PW91 gives Heusler MnCo2Si (Fm-3m) a density of states within about 0.2 eV of the Fermi level of 0.300 states/eV per atom, a mean Fermi velocity of 5.193 10⁵ m/s, a spin polarisation near the Fermi level of 99.67 % and a largest spin moment on one atom of 2.896 μB. Experimentally, it has an ordered moment of 3.57 μB (Heusler, for Mn).

DFT (PBEsol) gives Au3Cu3Sn2 (Amm2) (sheared by +3% between the [010] and [100] axes) a density of states within about 0.2 eV of the Fermi level of 0.273 states/eV per atom, an energy relative to the unstrained cell of 1.719 meV/atom and a shear stress of 1.009 GPa.

DFT (PBEsol) gives a sheet of Mn2P2S3Te3 (+2% in-plane biaxial strain) a theoretical band gap of 0.00 eV.

r2SCAN+D3(BJ) predicts that a sheet of GeSn3O4 (remark: doubtful) has an ionization potential of 5.54 eV.